DFT results

PdAg8 (I4/mmm, no. 139), neutral interstitial Ag, 27-atom cell by TASK (remark: doubtful) → electronic density of states near the Fermi level (within about 0.4 eV) 0.198 states/eV per atom
WTiC2 (Pmm2, no. 25) by r2SCAN+D3(BJ)-ATM+SOC → electronic density of states near the Fermi level (within about 0.4 eV) 0.683 states/eV per atom
Au2Cu (Pnma, no. 62) by vdW-DF3-opt1 → electronic density of states near the Fermi level (within about 0.4 eV) 0.304 states/eV per atom
NbVMo2 (Fm-3m, no. 225), neutral Nb vacancy, 32-atom cell by r2SCAN+SOC → electronic density of states near the Fermi level (within about 0.4 eV) 0.786 states/eV per atom
Ti2SnN (P63/mmc) by r2SCAN meta-GGA → electronic density of states near the Fermi level (within about 0.4 eV) 0.632 states/eV per atom
V4GaGe (P4/mmm, no. 123), As at the Ge position, 1 in 4 by DFT (PBEsol) → electronic density of states near the Fermi level (within about 0.4 eV) 0.753 states/eV per atom
MnP-type platinum silicide, Ag at the Si position, 1 in 16 by optPBE-vdW → electronic density of states near the Fermi level (within about 0.4 eV) 0.235 states/eV per atom
SrCa2ZnN (P4/mmm), neutral N interstitial, 30-atom cell by HSE06 hybrid DFT → electronic density of states near the Fermi level (within about 0.4 eV) 0.487 states/eV per atom
RhAl2 (Fm-3m, no. 225) by DFT (PBEsol) → electronic density of states near the Fermi level (within about 0.4 eV) 0.451 states/eV per atom
Pt2NiAl3 (P-4m2, no. 115) by DFT (PBEsol) → electronic density of states near the Fermi level (within about 0.4 eV) 0.507 states/eV per atom
Y2OsNiSi4 (Pm, no. 6) by HSEsol → electronic density of states near the Fermi level (within about 0.4 eV) 0.362 states/eV per atom
Ru5NiAl6 (P4/mmm, no. 123), Mo at the Ru position (site 2 of 3), 1 in 20 by HSE06 hybrid DFT → electronic density of states near the Fermi level (within about 0.4 eV) 0.387 states/eV per atom
double perovskite Ca3ReO6, Nb at the Re position, 1 in 4 by r2SCAN meta-GGA → electronic density of states near the Fermi level (within about 0.4 eV) 0.243 states/eV per atom, near-EF spin polarization 72.36 %, net spin magnetisation per cell 2 Bohr magnetons, highest spin magnetic moment among all atomic sites 0.395 Bohr magnetons
Co8Ge5Si3 (R3) by r2SCAN meta-GGA → electronic density of states near the Fermi level (within about 0.4 eV) 0.517 states/eV per atom
Ga4N2PSb (Pmm2, no. 25), neutral Ga-on-Sb antisite, 32-atom cell by HSE06 hybrid DFT → electronic density of states near the Fermi level (within about 0.4 eV) 0.101 states/eV per atom
TaRuNiCu (Pmmm, no. 47) by HSE06 hybrid DFT → electronic density of states near the Fermi level (within about 0.4 eV) 0.242 states/eV per atom
6H-barium ruthenate by BEEF-vdW → electronic density of states near the Fermi level (within about 0.4 eV) 0.681 states/eV per atom
La4Pt3Zn (Pmm2) by vdW-DF3-opt1 → electronic density of states near the Fermi level (within about 0.4 eV) 0.810 states/eV per atom
La3Ir2 (R-3, no. 148), Gd at the La position (14-fold site), 1 in 18 by r2SCAN meta-GGA → electronic density of states near the Fermi level (within about 0.4 eV) 0.747 states/eV per atom, near-EF spin polarization -1.62 %, net spin magnetisation per cell 6.403 Bohr magnetons, highest spin magnetic moment among all atomic sites 7.152 Bohr magnetons
RhPt3Zn4 (P4/mmm), Ga substituting for Zn, 1 in 16 by HSE06 hybrid DFT (remark: doubtful: the cells may differ in a second way, such as a distortion that only some of them made, so their differences needn't come from the stated change) → electronic density of states near the Fermi level (within about 0.4 eV) 0.205 states/eV per atom
Hf3Ta2Se10 (C2/m, no. 12) by r2SCAN+D3(BJ) → electronic density of states near the Fermi level (within about 0.4 eV) 0.282 states/eV per atom
ZrTaC2 (R-3m, no. 166), neutral C vacancy (next to 6 Ta), 32-atom cell by DFT (PBEsol) → electronic density of states near the Fermi level (within about 0.4 eV) 0.274 states/eV per atom
Sr2AgGeSi2 (Fmmm, no. 69), Al at the Si position, 1 in 8 by vdW-DF3-opt1 → electronic density of states near the Fermi level (within about 0.4 eV) 0.291 states/eV per atom
YCu4 (Fmmm, no. 69), Sc at the Y position, 1 in 6 by r2SCAN meta-GGA → electronic density of states near the Fermi level (within about 0.4 eV) 0.441 states/eV per atom